Compound, Symmetry, System, Method, Remark, Result
LiVSi2O6(110) surface, "C2/c, No. 15", 12.5-Å-thick slab, rVV10, doubtful: it includes the strain energy of another functional's geometry, γ_surf 1.0 J/m²
cesium bromodiiodide(001) surface, "Pnma, No. 62", 4.8-Å-thick slab, r2SCAN meta-GGA, -, γ_surf 0.1 J/m²
La2Pd3Zn6, "P-62m, No. 189", -, r2SCAN meta-GGA, -, formation enthalpy -0.5 eV atom⁻¹
BaNi2Al9, "P6/mmm, No. 191", "Cu_Ni center, 1 out of 4", TM, doubtful: it includes the strain energy of another functional's geometry, substitution energy 1.6 eV